Sc2In2GaN5 (R-3m) by r2SCAN (remark: doubtful) => electron band mass 0.51 m_0
CsKPH5 (#8) by r2SCAN (remark: doubtful) => electron band mass 0.81 m_0
carbon diselenide (#136) by LAK (remark: doubtful) => electron band mass 0.99 m_0
AlBN2 (Pmma) by r2SCAN => electron band mass 0.47 m_0
Li2ZnGeSe4 (#121), constrained to the Li2ZnGeS4 lattice by r2SCAN => electron band mass 0.29 m_0
GeH3F (#14) by rVV10 => electron band mass 0.57 m_0
nitrogen dioxide (#2), pressure: 1.5 GPa by HSE06+D3 => electron band mass 2.32 m_0
Ti2SiGeO8 (I-4m2) by TPSS => electron band mass 3.46 m_0
C4H5NO4S (#2), biaxial ε∥ = +1%, (100) plane by r²SCAN+D3(BJ) (remark: doubtful) => electron band mass 2.75 m_0
K2Ga2As3 (#14), +0.75% uniaxial deformation along [100] by GAM => electron band mass 0.16 m_0
Si3CO8 (#5) by PBEsol => electron band mass 0.60 m_0
ScBiO4 (#65) by PBEsol => electron band mass 0.22 m_0
AgCuAl2S4 (#121), pressure: 15 GPa by PBEsol => electron band mass 0.50 m_0
La2SiBr2 (#166) by r²SCAN+D3(BJ) => electron band mass 0.41 m_0
Sr4TiGeO8 (#65), constrained to the Sr4SiGeO8 lattice by MS0 (remark: doubtful) => electron band mass 1.65 m_0
thiourea (CH4N2S) (#62), +2.4% strain along the [001] axis, no transverse cell relaxation by rVV10 => electron band mass 1.47 m_0